{"compound": "PbSn2ZnSeS3", "space_group": "Cm, monoclinic", "method": "r²SCAN", "remark": "doubtful", "average electronic part of the relative permittivity": 9.545, "long-wavelength refractive index n_∞ averaged over polarisation directions": 3.089}
{"compound": "InGaSb2", "space_group": "P-4m2", "experiment": "Ga0.5In0.5Sb (alloy, F-43m): band gap 0.34 eV", "method": "HSE", "theoretical direct gap E_g,dir [eV]": 0.354}
{"compound": "Ba3Ca2SnS6", "space_group": "C2, monoclinic", "method": "GAM", "remark": "doubtful", "reciprocal of the direction-averaged inverse hole effective mass [mₑ]": 1.312}
{"compound": "CF5NS2", "space_group": "P-1, triclinic", "system": "at a pressure of 2 GPa", "method": "PBE0", "theoretical VBM–CBM gap [eV]": 5.14}